{"formula": "Ca–O center in Al27Ga9N36", "xc": "VASP (PBE+U)", "level above the valence edge [eV]": 0.5738, "log10 of the hole capture coefficient [cm³/s]": -8.01, "radiative electron capture coefficient [10⁻¹³ cm³/s]": 1.02}
{"formula": "Sr2Al2O5", "sg": "Ima2", "xc": "r2SCAN", "density [g/cm³]": 4.59, "energy above competing phases [meV/atom]": 51, "cohesive energy [eV/atom]": 5.99}